ωB97X-D3(BJ) predicts that gaseous Zn(NCO)2⁺ (doublet, cation of: bis(isocyanato)zinc) has a zero-point energy correction of 0.679 eV, a harmonic wavenumber of the lowest-frequency vibration of 29 cm⁻¹ and a highest normal-mode frequency (harmonic) of 2345 cm⁻¹.
DD-PBE0 on r2SCAN geometries gives amorphous CaMgSi₂O₆ with one added Zn atom (total charge +1, EF halfway between the band edges, sample mean over cells with the metal at each cell's lowest-energy site) (remark: not checked against measurements; a learned potential made the glass) a solution energy relative to an isolated Zn atom of -0.08 eV.
a collision-limit estimate on r2SCAN-D4//PBE0-D3(BJ) gives the gas-phase reaction Si(tBu)(OMe)3 → Si(OMe)3 + tBu (remark: not checked against measurements) a log10 of the upper limit to the high-pressure-limit rate constant (s⁻¹) at 200 °C of -14.9, a log10 of the upper limit to the high-pressure-limit rate constant (s⁻¹) at 300 °C of -8.8 and a log10 of the upper limit to the high-pressure-limit rate constant (s⁻¹) at 400 °C of -4.5.
r²SCAN predicts that orthorhombic Ti₂Sn₃ in Cmce (after r2SCAN structural relaxation, unit cell with a < c < b) has a ρλ along the a axis at constant λ of 33.8 ×10⁻¹⁶ Ω m², a ρλ along the b axis at constant λ of 56.9 ×10⁻¹⁶ Ω m², a ρ₀λ product along c (constant mean free path approximation) of 25.0 ×10⁻¹⁶ Ω m² and a resistivity × mean free path (constant MFP, based on direction-averaged conductivity) of 34.4 ×10⁻¹⁶ Ω m².
RPBE predicts that a single Ru adatom on Cu(111) with In in a quarter of its top layer (remark: the same calculation in r2SCAN+rVV10 missed its lab check on metal adatoms; functionals disagree on its spin; the added element's arrangement is assumed) has an adsorption energy relative to the free atom (negative = bound) of -3.566 eV.
LAK on r2SCAN geometries predicts that an O atom (bonded to 1 In, 1 Ga and 2 Zn; 3.23 Å from the defect) at an O vacancy holding one H (charge +1; as H on metal; the missing O was bonded to 1 In and 3 Zn; nearest metals Zn at 1.9 Å, Zn at 1.9 Å, Zn at 1.9 Å, In at 2.4 Å and Zn at 3.4 Å) in non-crystalline In–Ga–Zn oxide with [In]:[Ga]:[Zn] = 1:1:4 (remark: such values missed their lab check; a learned potential made the glass) has a ¹⁷O C_Q of 4.01 MHz.
r2SCAN-D4//PBE0-D3(BJ) predicts that the gas-phase reaction Ir(C5Me5)(CO)2 + NH3 → Ir(NH2)(CO)2 + C5Me5H (remark: not checked against measurements; the saddle lies below the separated products; the barrier from the reactants' complex may be much higher) has a one-step activation enthalpy at 298 K relative to the separated reactants of 113.5 kJ mol⁻¹.
optB86b-vdW on r2SCAN geometries predicts that Pt diffusing interstitially in orthorhombic TiSi₂ in Fddd (c > b > a) (remark: not checked against measurements) has a migration barrier in all three dimensions of 1.17 eV and a transition-state solution energy of Pt, highest saddle, vs. elemental bulk Pt of 2.69 eV.
r2SCAN+rVV10//rev-vdW-DF2 gives the reaction BH3* + Cl* → BH2* + HCl* on Rh(111) precovered with 6.0 Cl per nm² (1.01 nm² cell) (remark: not checked against measurements; the slab's lower magnetic state isn't used) a surface reaction energy ΔE, each adsorbate in its own cell of 0.33 eV.
transition-state theory on HSE06-D3(BJ) on r2SCAN+rVV10 geometries predicts that one Br atom on suspended graphene with a hexagonal hexavacancy whose 6 edge carbons are substituted with O (remark: not checked against measurements; the atom probably desorbs more easily than it passes; rough, by a factor of ten or more; no tunnelling) has a log10 of the rate constant in s⁻¹ for crossing the barrier through the sheet from the landing site at 25 °C of -8.5 and a log10 of the rate constant in s⁻¹ for crossing the barrier through the sheet from the landing site at 400 °C of 2.7.
optB88-vdW//rev-vdW-DF2 predicts that Al(CH₃)Cl adsorbed on the Mo(110) surface (remark: the same calculation in rev-vdW-DF2 missed its lab check; a pose with a barely broken bond is lower; some starts fell apart, so it may be short-lived) has a formation energy (reference phases: Al(s), CH₄(g), HCl(g), H₂(g)) of -1.99 eV.
HISS gives a-In-Ga-Zn-O (In:Ga:Zn = 3:2:1) containing an O_i defect (at a site where it rests at charge 0 as a peroxide ion, with O bonded to In at 2.15 Å, Zn at 2.17 Å, In at 2.55 Å, and O bonded to Ga at 1.88 Å, Zn at 2.19 Å, Fermi level at the conduction band minimum, against ½O2) (remark: a learned potential made the glass; not checked against measurements, and a related check on crystals missed; one site in one model) an E_f (q = 0) of 0.70 eV and an E_f (q = -2) of -1.77 eV.
ωB97M-V//r2SCAN+rVV10 predicts that H2S adsorbed on hydroxylated MgO(111), with 13.1 bridging OH per nm² (coverage 1.09 per nm², intact) (remark: not checked against measurements) has an adsorption energy E_ads (negative = exothermic) of -0.26 eV.
HSE06 + Boltzmann transport with a constant mean free path predicts that alpha-MoSi₂ (geometry optimized at the r²SCAN level) (remark: the same calculation in r2SCAN missed its lab check) has a low-field ordinary Hall constant at 295 K for a field applied along the a direction (positive if hole-like) of -20.4 ×10⁻¹⁰ m³/C, an ordinary Hall coefficient R0 in the low-field limit (T = 295 K, H ∥ c, negative for electrons) of 64.8 ×10⁻¹⁰ m³/C and a direction-averaged initial slope dρ_H/dB of the ordinary Hall resistivity at 295 K (negative if electron-like) of 8.03 ×10⁻¹⁰ m³/C.
transition-state theory on RPBE//r2SCAN+rVV10 predicts that the reaction O-AlMe(OiPr)* + H → O-Al(OiPr)(CH2)* + H2 (hydrogen abstraction by a radical; following O-H* + AlMe2(OiPr) → O-AlMe(OiPr)* + CH4; the grafted Al is bonded to one O and one OH of the surface) on α-cristobalite SiO₂(101) with 4.9 single Si-OH groups per nm² (1.63 nm² surface cell) (remark: not checked against measurements) has a log10 of the rate in s⁻¹ per unoccupied site for gas-phase reactant at 1 Torr crossing the barrier at 100 °C of 2.3, a log10 of the rate in s⁻¹ per unoccupied site for gas-phase reactant at 1 Torr crossing the barrier at 200 °C of 2.8, a log10 of the rate in s⁻¹ per unoccupied site for gas-phase reactant at 1 Torr crossing the barrier at 300 °C of 3.1 and a log10 of the rate in s⁻¹ per unoccupied site for gas-phase reactant at 1 Torr crossing the barrier at 400 °C of 3.3.
r²SCAN predicts that Sb on Zr's site in ZrO2 in Pca21 has a QTAIM charge of the Sb atom with the defect in the +1 charge state of 3.06 e and a QTAIM charge of the Sb atom with the defect in the -1 charge state of 2.08 e.
scalar-relativistic CCSD(T) gives a two-atom system of uncharged O and Re in free space (ΔE = E_pair − ΣE_atom, lowest electronic state identified) (remark: not checked against measurements; lacks spin-orbit coupling, which matters here) a pair potential V(r) at r = 1.4 Å of -2.220 eV and a pair potential V(r) at r = 1.5 Å of -4.269 eV.
B2GP-PLYP-D3(BJ)//ωB97X-D3(BJ) predicts that the NbO⁺ + O + 2e⁻ channel in electron ionization of gaseous NbO₂ (remark: not checked against measurements) has an Eth (thermochemical, 0 K) of 13.85 eV.
HSE06 gives polar Pca2₁ ZrO₂ with cation-site fractions of 3.12% Zn and 3.12% W (fully relaxed, single Zr₃₀ZnWO₆₄ SQS) (remark: not checked against measurements) an a-axis lattice parameter of 5.271 angstrom, a b-axis length of 5.050 angstrom and a lattice constant c of 5.079 angstrom.
scalar-relativistic r2SCAN gives an isolated pair of neutral Sc and Sn atoms (lowest electronic state found, relative to the separate atoms) (remark: not checked against measurements) a pair potential V(r) at r = 1.2 Å of 73.48 eV, a pair potential V(r) at r = 1.3 Å of 49.42 eV, a pair potential V(r) at r = 1.4 Å of 33.18 eV, a pair potential V(r) at r = 1.5 Å of 21.93 eV, a pair potential V(r) at r = 1.6 Å of 14.27 eV and a pair potential V(r) at r = 1.8 Å of 5.513 eV.
RPBE//r2SCAN+rVV10 gives the reaction Zn* + F* + iPrOH(g) → Zn(OiPr)* + HF(g) at a top Zn atom (originally bonded to 4 F and 1 O) on fluorinated wurtzite ZnO(10-10), with 11.9 F per nm² (1.34 nm² cell) (remark: not checked against measurements; the surface is metastable, as it has a lower form) a reaction energy for uptake of the ligand of 0.33 eV.
TASK predicts that oxygen vacancy (V_O) close to the interface between amorphous HfO₂ and amorphous In₃GaZn₂O₈ (site with 2 Ga and 2 In neighbors in amorphous In₃GaZn₂O₈, 2.9 Å away from interface 1) (remark: one site in one model; includes a wider rearrangement of the stack; not converged with the cell's size; a charge may be bound only by the small cell; a lower structure may be missing; the same calculation in HSE06 missed its lab check) has an effective electron correlation energy, U_eff, of the defect in charge state +1 of -0.87 eV.
r²SCAN predicts that 4H-SiC:As (P63mc, [As] = 1.0×10²¹ cm⁻³, 2.08% of Si sites) (neutral impurity under periodic boundary conditions, cubic-like (k) site surrounded by 4 C, site-symmetry group 3m, cell held at the undoped r2SCAN lattice, without spin-orbit coupling) (remark: not checked against measurements; another form is close in energy, and other methods may prefer it) has a number of free electrons per dopant atom of 1.
DD-RSH-CAM gives interstitial N in triclinic ordered Hf₀.₅Zr₀.₅O₂ in P1̄ (ordered alloy) (remark: a lower state may be missing; the guest may have taken a host atom's site; a further charge may be stable; this method missed its lab check) a lower end of the stable charge-state range of -3 e.